Formula & System & Functional & Remark & Quadrupole coupling C_Q of ¹⁷O [MHz] & Field-gradient asymmetry η \\
\hline
amorphous InGaZnO4 with a low mass density of 5.24 g cm⁻³ & O atom (of a hydroxyl; neighbours Zn at 1.97 Å (which has 5 O), In at 2.14 Å (6 O); H at 0.978 Å; 0.98 Å from the defect) at interstitial H (charge -1; as a hydroxyl; nearest metals Zn at 2.5 Å, In at 2.7 Å, In at 2.9 Å, Zn at 3.0 Å and In at 3.4 Å) & LAK on r²SCAN geometries & such values missed their lab check; a learned potential made the glass; the structure isn't a minimum in HSE06; it may ionize in a larger cell; metals trap two of the electrons, and in HSE06 such forms are almost never as stable as charge +1; the sign means little, as η is near 1 & -5.48 & 0.95 \\